Computed values

a shorted capacitor of polar (Pca21) Hf0.5Zr0.5O2 (001) between Mo(110) electrodes (8 cation planes thick, ordered alloy, bcc Mo strained to fit the film, abrupt single-domain model, polarization counted from cubic fluorite, with Ti in place of all the outermost cations at its top interface, at the bottom electrode) was studied in PBEsol with a finer k-mesh on r²SCAN+rVV10 geometries (remark: the same calculation in r2SCAN+rVV10 missed its lab check; includes any change in the interface's bonding), where its n-type Schottky barrier for P away from the electrode relative to P toward it equals 0.01 eV.

Within PBEsol with a finer k-mesh on r²SCAN+rVV10 geometries, a shorted capacitor of wurtzite Al0.67Sc0.33N (0001) between Mo(110) electrodes (8 cation planes thick, ordered alloy with zigzag chains of the rarer cation, bcc Mo strained to fit the film, single domain, with 1/3 F added for each outermost cation at its top interface, at the top electrode) (remark: the same calculation in r2SCAN+rVV10 missed its lab check; an interface reacted; includes any change in the interface's bonding) is found to have an n-type Schottky barrier for P away from the electrode relative to P toward it of -0.27 eV.

a short-circuited CoAl(110)/HfO2(001)/CoAl(110) capacitor with a ferroelectric Pca2_1 film (single-domain film of 8 cation layers, sharp interfaces, CoAl (CsCl structure) strained to the film lattice, P relative to cubic fluorite) was studied in PBEsol with a finer k-mesh on r²SCAN+rVV10 geometries (remark: the same calculation in r2SCAN+rVV10 missed its lab check; the electrode is strained by up to 7.3%; includes any change in the interface's bonding), where its n-type Schottky barrier for P away from the electrode relative to P toward it equals -1.17 eV.

a shorted capacitor of polar (Pca21) HfO2 (001) between IrAl(110) electrodes (8 cation planes thick, CsCl-type IrAl strained to fit the film, abrupt single-domain model, polarization counted from cubic fluorite) was studied in PBEsol on r²SCAN+rVV10 geometries (remark: the same calculation in r2SCAN+rVV10 missed its lab check; sensitive to the k-mesh; includes any change in the interface's bonding), where its n-type Schottky barrier for P away from the electrode relative to P toward it equals -0.27 eV.

Within LDA on r²SCAN+rVV10 geometries, the Pt(111)/wz-Al0.67Sc0.33N(0001)/Pt(111) heterostructure under short-circuit conditions (8 cation planes thick, ordered alloy with zigzag chains of the rarer cation, fcc Pt strained to fit the film, abrupt single-domain model, with 1 N removed and 1 O added for each outermost cation at its top interface, at the top electrode) (remark: the same calculation in r2SCAN+rVV10 missed its lab check; a band edge is near the Fermi level in r2SCAN+rVV10, so carriers may spill into the film; includes any change in the interface's bonding) is found to have an n-type Schottky barrier for P away from the electrode relative to P toward it of 1.74 eV.

a shorted metal-ferroelectric-metal structure of Pca2_1 Hf0.5Zr0.5O2(001) with O-terminated IrO2(100) as top and bottom electrodes (8 cation planes thick, ordered alloy, rutile IrO2 strained to fit the film, abrupt single-domain model, polarization counted from cubic fluorite, with 1/2 O removed and 1/2 F added for each outermost cation at its top interface, at the top electrode) was studied in r²SCAN+rVV10 (remark: this method missed its lab check; an electrode reconstructed; includes any change in the interface's bonding), where its n-type Schottky barrier for P away from the electrode relative to P toward it equals 0.93 eV and its screening length λ_eff equals 0.123 Å.

Within TASK on r²SCAN+rVV10 geometries, a shorted capacitor of polar (Pca21) Hf0.5Zr0.5O2 (001) between Ti-ended TiN(111) electrodes (8 cation planes thick, ordered alloy, rock-salt TiN strained to fit the film, abrupt single-domain model, polarization counted from cubic fluorite, with Pt in place of the metal of the electrode's first plane at its top interface, at the top electrode) (remark: the same calculation in r2SCAN+rVV10 missed its lab check; an electrode reconstructed; includes any change in the interface's bonding) is found to have an n-type Schottky barrier for P away from the electrode relative to P toward it of -0.28 eV.

Within PBEsol with a finer k-mesh on r²SCAN+rVV10 geometries, the Pt(111)/wz-AlN(0001)/Pt(111) heterostructure under short-circuit conditions (8 cation planes thick, fcc Pt strained to fit the film, abrupt single-domain model, with 1 N removed and 1 O added for each outermost cation at its top interface, at the bottom electrode) (remark: the same calculation in r2SCAN+rVV10 missed its lab check; an electrode reconstructed; includes any change in the interface's bonding) is found to have an n-type Schottky barrier for P away from the electrode relative to P toward it of -0.09 eV.

a ferroelectric Pca2_1 Hf0.5Zr0.5O2(001) film sandwiched between W(110) electrodes under short-circuit conditions (8 cation planes thick, ordered alloy, bcc W strained to fit the film, abrupt single-domain model, polarization counted from cubic fluorite, with Mo in place of all the outermost cations and 1 O added for each outermost cation at its top interface, at the bottom electrode) was studied in r²SCAN+rVV10 (remark: this method missed its lab check; sensitive to spin; includes any change in the interface's bonding), where its n-type Schottky barrier for P away from the electrode relative to P toward it equals -0.46 eV and its screening length λ_eff equals -0.036 Å.

a shorted capacitor of wurtzite Al0.75Y0.25N (0001) between Mo(110) electrodes (8 cation planes thick, ordered alloy with zigzag chains of the rarer cation, bcc Mo strained to fit the film, single domain) was studied in LDA on r²SCAN+rVV10 geometries (remark: the same calculation in r2SCAN+rVV10 missed its lab check; the electrode is strained by up to 5.1%; an interface reacted; includes any change in the interface's bonding), where its n-type Schottky barrier for P away from the electrode relative to P toward it equals -0.67 eV.

a metal-ferroelectric-metal stack of (001)-oriented P4mm BaTiO3 and Pt(001) electrodes at zero bias (17 cation planes thick, ending in BaO, fcc Pt strained to fit the film, abrupt single-domain model, with Pb in place of all the outermost cations at its top interface, at the top electrode) was studied in PBEsol on r²SCAN+rVV10 geometries (remark: the same calculation in r2SCAN+rVV10 missed its lab check; includes any change in the interface's bonding), where its n-type Schottky barrier for P away from the electrode relative to P toward it equals 0.25 eV.

Within spin-polarized r²SCAN+rVV10 on geometries relaxed without spin, a (001)-oriented tetragonal PbZr0.5Ti0.5O3 film (P4mm) sandwiched between shorted oxygen-terminated RuO2(101) electrodes (11 cation planes thick, ending in (Zr,Ti)O2, ordered alloy, rutile RuO2 strained to fit the film, abrupt single-domain model) (remark: the same calculation in r2SCAN+rVV10 missed its lab check; the electrode is strained by up to 5.5%; an electrode reconstructed; sensitive to spin; includes any change in the interface's bonding) is found to have an n-type Schottky barrier for P away from the electrode relative to P toward it of 1.28 eV.

Within LDA on r²SCAN+rVV10 geometries, a ferroelectric Pca2_1 ZrO2(111) film sandwiched between Ru(0001) electrodes under short-circuit conditions (6 cation planes thick, hcp Ru strained to fit the film, abrupt single-domain model, polarization counted from cubic fluorite, with 1 O removed for each outermost cation at its top interface, at the top electrode) (remark: the same calculation in r2SCAN+rVV10 missed its lab check; includes any change in the interface's bonding) is found to have an n-type Schottky barrier for P away from the electrode relative to P toward it of 0.17 eV.

Within LDA on r²SCAN+rVV10 geometries, a shorted metal/Al0.67Sc0.33N/metal structure ((0001)-oriented wurtzite film, Ru(0001) electrodes) (t = 10 cation layers, cation-ordered alloy (minority species in zigzag chains), Ru (hcp) lattice-matched to the film by straining the metal, abrupt monodomain model) (remark: the same calculation in r2SCAN+rVV10 missed its lab check; includes any change in the interface's bonding) is found to have an n-type Schottky barrier for P away from the electrode relative to P toward it of -0.31 eV.

Within PBEsol on r²SCAN+rVV10 geometries, an MFM capacitor at 0 V (ferroelectric: Pca21 HfO2 (001), both electrodes: Ni-terminated NiSi2 (001)) (8-cation-plane slab, NiSi2 in the fluorite structure epitaxially strained to the slab, atomically abrupt contacts, no domain walls, zero of polarization at cubic fluorite) (remark: the same calculation in r2SCAN+rVV10 missed its lab check; the electrode is strained by up to 6.7%; includes any change in the interface's bonding) is found to have an n-type Schottky barrier for P away from the electrode relative to P toward it of -0.50 eV.

a shorted metal-ferroelectric-metal structure of Pca2_1 ZrO2(001) with Ti-terminated TiN(111) as top and bottom electrodes (8 cation planes thick, rock-salt TiN strained to fit the film, abrupt single-domain model, polarization counted from cubic fluorite, with 1/2 N added for each outermost cation at its top interface, at the bottom electrode) was studied in PBEsol on r²SCAN+rVV10 geometries (remark: the same calculation in r2SCAN+rVV10 missed its lab check; a band edge is near the Fermi level in r2SCAN+rVV10, so carriers may spill into the film; electrons in the film probably pin an interface's barrier; includes any change in the interface's bonding), where its n-type Schottky barrier for P away from the electrode relative to P toward it equals 0.54 eV.